Calculated properties

Ti5Ge3 (P63/mcm), neutral Ti vacancy (8-fold site), 32-atom cell by PW91 -> D(E) averaged from about 0.4 eV below to about 0.4 eV above EF 0.766 states/eV per atom
WSiC2 (P3m1), B substituting for Si (site 1 of 3), 11.1% B by PBEsol -> D(E) averaged from about 0.4 eV below to about 0.4 eV above EF 0.332 states/eV per atom
hexagonal ZrNbN2 (No. 187), neutral Zr-on-Nb antisite defect, 36-atom supercell by r2SCAN -> D(E) averaged from about 0.4 eV below to about 0.4 eV above EF 0.374 states/eV per atom
Ti3Pd5 (P4/mmm), Sc substituting for Ti (next to 10 Pd and 4 Ti), 1 in 12 by PBE -> D(E) averaged from about 0.4 eV below to about 0.4 eV above EF 0.778 states/eV per atom
TaSi5Ge6 (P-4m2), neutral Si-on-Ge antisite (site 1 of 3), 24-atom cell by GFN1-xTB (tight binding) -> D(E) averaged from about 0.4 eV below to about 0.4 eV above EF 0.517 states/eV per atom
AgO (P42/mmc) by PBEsol -> D(E) averaged from about 0.4 eV below to about 0.4 eV above EF 0.482 states/eV per atom
Sn3Si5 (P3m1), P substituting for Si (site 4 of 5), 1 in 20 by PBEsol (remark: doubtful) -> D(E) averaged from about 0.4 eV below to about 0.4 eV above EF 0.228 states/eV per atom
rhombohedral ZrWC2 (No. 166), substitutional Nb impurity at the Zr site, substituted fraction x = 1/7 by LDA -> D(E) averaged from about 0.4 eV below to about 0.4 eV above EF 0.318 states/eV per atom
orthorhombic ordered W0.375Mo0.625 (No. 47), neutral Mo vacancy (site 2 of 4), 32-atom supercell by PBEsol -> D(E) averaged from about 0.4 eV below to about 0.4 eV above EF 0.581 states/eV per atom
rhombohedral Zr3CN (No. 148), neutral C-on-N antisite defect, 30-atom supercell by r2SCAN+D3(BJ)-ATM -> D(E) averaged from about 0.4 eV below to about 0.4 eV above EF 0.584 states/eV per atom
monoclinic Pt5Cu3Al2 (No. 12), substitutional Zn impurity at the Pt site (next to 2 Al, 4 Cu and 6 Pt), 6.67% Zn doping by r2SCAN+SOC -> D(E) averaged from about 0.4 eV below to about 0.4 eV above EF 0.457 states/eV per atom
LiHg2Bi (Fm-3m), neutral Li vacancy, 32-atom cell by PBE+D3 -> D(E) averaged from about 0.4 eV below to about 0.4 eV above EF 0.326 states/eV per atom
WC-type WN, substitutional Mo impurity at the W site, 25% Mo doping by LAK -> D(E) averaged from about 0.4 eV below to about 0.4 eV above EF 0.490 states/eV per atom
trigonal Si3CGe2 (No. 156), substitutional Sb impurity at the Ge site (site 1 of 2), substituted fraction x = 1/8 by r2SCAN -> D(E) averaged from about 0.4 eV below to about 0.4 eV above EF 0.149 states/eV per atom
orthorhombic ordered Ta0.2Nb0.8N (No. 38) by r2SCAN -> D(E) averaged from about 0.4 eV below to about 0.4 eV above EF 0.091 states/eV per atom
NiPd3AgCuIn2 (Pm) by AM05 -> D(E) averaged from about 0.4 eV below to about 0.4 eV above EF 0.445 states/eV per atom
orthorhombic SrNiO2 (No. 63) by r2SCAN+rVV10 -> D(E) averaged from about 0.4 eV below to about 0.4 eV above EF 0.250 states/eV per atom, maximum local spin moment 0.000 Bohr magnetons
ZrAl3-type Pd3Tl, neutral Tl-on-Pd antisite defect (site 3 of 3), 32-atom supercell by PBEsol -> D(E) averaged from about 0.4 eV below to about 0.4 eV above EF 0.386 states/eV per atom
LuFe2 (Fd-3m), neutral H interstitial, 24-atom cell by r2SCAN -> D(E) averaged from about 0.4 eV below to about 0.4 eV above EF 0.626 states/eV per atom, spin polarization P close to the Fermi level -33.04 %, total magnetic moment per cell 27.98 Bohr magnetons, maximum local spin moment 2.389 Bohr magnetons
monoclinic ordered Hf0.5Ti0.5Si1.5Ge0.5 (No. 8), substitutional Mg impurity at the Ti site (site 1 of 2), substituted fraction x = 1/4 by r2SCAN -> D(E) averaged from about 0.4 eV below to about 0.4 eV above EF 0.224 states/eV per atom
L12 HfRh3, substitutional Sc impurity at the Hf site, substituted fraction x = 1/8 by PBEsol -> D(E) averaged from about 0.4 eV below to about 0.4 eV above EF 0.915 states/eV per atom
trigonal ordered TiS1.5Te0.5 (No. 156) by r2SCAN+rVV10 -> D(E) averaged from about 0.4 eV below to about 0.4 eV above EF 0.535 states/eV per atom
tetragonal TiNbRu2 (No. 123), substitutional Au impurity at the Ru site, substituted fraction x = 1/16 by PBEsol (remark: doubtful) -> D(E) averaged from about 0.4 eV below to about 0.4 eV above EF 0.760 states/eV per atom
hexagonal NbSnS2 (No. 194), substitutional Al impurity at the Sn site, substituted fraction x = 1/8 by PBE -> D(E) averaged from about 0.4 eV below to about 0.4 eV above EF 0.347 states/eV per atom
hexagonal MoVS4 (No. 187), neutral S vacancy (next to 3 V), 24-atom supercell by LDA -> D(E) averaged from about 0.4 eV below to about 0.4 eV above EF 0.242 states/eV per atom
trigonal ordered GaP0.5Sb0.5 (No. 156) by PBE+D3(BJ) -> D(E) averaged from about 0.4 eV below to about 0.4 eV above EF 0.064 states/eV per atom
monoclinic ordered Hf0.5Ti0.5GeSi (No. 5) by LAK -> D(E) averaged from about 0.4 eV below to about 0.4 eV above EF 0.311 states/eV per atom
TaNbCN (P3m1) by PBE -> D(E) averaged from about 0.4 eV below to about 0.4 eV above EF 0.379 states/eV per atom
monoclinic Hf2Ti2AuZn (No. 8) by optB88-vdW -> D(E) averaged from about 0.4 eV below to about 0.4 eV above EF 0.721 states/eV per atom
cubic W4GaS8 (No. 216) by PBE (remark: doubtful) -> D(E) averaged from about 0.4 eV below to about 0.4 eV above EF 0.373 states/eV per atom
δ-MoN (No. 186), substitutional In impurity at the Mo site (site 2 of 2), substituted fraction x = 1/16 by LDA -> D(E) averaged from about 0.4 eV below to about 0.4 eV above EF 0.444 states/eV per atom
hexagonal MnB2 (No. 191), neutral Mn vacancy, 24-atom supercell by PBE -> D(E) averaged from about 0.4 eV below to about 0.4 eV above EF 0.271 states/eV per atom, spin polarization P close to the Fermi level 19.21 %, total magnetic moment per cell 3.79 Bohr magnetons, maximum local spin moment 2.607 Bohr magnetons